UIn₂Br₂Cl₄ [#12] by r²SCAN+U -> hole mass (at 17° from the normal to the ab plane) 2.9 m_e, hole mass (along b) 7.8 m_e, hole mass (at 17° from a) 11 m_e
Cd₂Na₂CsCl₇ [#139] by r²SCAN+rVV10 -> hole mass (in the ab plane) 1.3 m_e
NpAcO₅ [#71] by r²SCAN -> distance to the next valence band 0.12 eV
ZnFeZr [#74] by r²SCAN -> magnetisation 0.34 T, spin polarisation at Fermi level -18 %
RbGe₃As₃ [#62] by r²SCAN+rVV10 shifted to the HSE06 gap -> refractive index at 589 nm (along a) 3.85, refractive index at 589 nm (along b) 4.41, refractive index at 589 nm (along c) 3.60
Ca3Ag [Pnma] by r²SCAN -> plasma frequency 3.15 eV, rms Fermi velocity 3.76 ×10⁵ m/s, resistivity times mean free path 20.0 ×10⁻¹⁶ Ω m², lowest plasma frequency 3.04 eV, highest plasma frequency 3.36 eV, resistivity times mean free path along best axis 17.8 ×10⁻¹⁶ Ω m²
Ca6EuO(PO4)4 [R-3m] by r²SCAN -> magnetic moment 0.25 μB/atom
Al₃InTe₄ [#186] by r²SCAN+rVV10 -> gap slope with pressure -189 meV/GPa, computed gap slope with log volume 4.15 eV, computed least direct gap slope with log volume -0.10 eV, hydrostatic bulk modulus 21.9 GPa
Al₂Au₄CuSr [#166] by r²SCAN -> mean Bader basin volume (Sr) 19.6 Å³, mean Bader basin volume (Cu) 10.8 Å³, mean Bader basin volume (Au) 26.9 Å³, mean Bader basin volume (Al) 8.6 Å³
FrLaSe₂O₆ [#15] by r²SCAN -> formation energy -1.89 eV/atom
Fe₃MnCa₄O₁₀ [#14] by r²SCAN+U -> mean Bader basin volume (Ca) 11.7 Å³, mean Bader basin volume (Mn) 7.7 Å³, mean Bader basin volume (Fe) 9.1 Å³, mean Bader basin volume (O) 14.1 Å³
GaInFr₂I₆ [#225] by r²SCAN+rVV10 -> computed least direct gap 1.03 eV, computed band gap with spin-orbit coupling 0.21 eV, computed least direct gap with spin-orbit coupling 0.99 eV